{"formula": "cubic LiSiB", "sg": "F-43m", "xc": "the relaxation of a second structure type (r2SCAN)", "DFT bandgap change ΔE_g on going to the ZrBeSi-type phase [eV]": -0.34, "volume change on transformation to the ZrBeSi-type structure [%]": 27.4}
{"formula": "half-Heusler MnCoSb", "xc": "the relaxation of a second structure type (r2SCAN)", "DFT bandgap change ΔE_g on going to the ZrBeSi-type phase [eV]": 0.00, "volume change on transformation to the ZrBeSi-type structure [%]": -6.8}
{"formula": "cubic ZrPtPb", "sg": "F-43m", "xc": "the relaxation of a second structure type (r2SCAN)", "DFT bandgap change ΔE_g on going to the ZrBeSi-type phase [eV]": -0.95, "volume change on transformation to the ZrBeSi-type structure [%]": -7.2}